Compound & Symmetry & System & Theory & Remark & ²⁷Al C$_{Q}$ [MHz] \\
\hline
wurtzite AlN & P63mc & As on N's site, charge +3, spin 1/2, about C1 symmetry, nucleus: Al with 4 N at 1.86 to 1.91 Å, 4.97 Å from the atom with the most spin & PBEsol on HSE06 geometries & the sign means little, as η is near 1 & -3.70 \\
θ-alumina & - & F incorporated on the O sublattice, charge 0, spin 1/2, on the O site with 3 Al at a mean 1.79 Å, about Cs symmetry, nucleus: Al with 6 O at 1.84 to 2.01 Å, 3.23 Å from the atom with the most spin, mean of 2 alike & DD-PBE0 on HSE06 geometries & this charge is never the stable one; the sign means little, as η is near 1 & 3.10 \\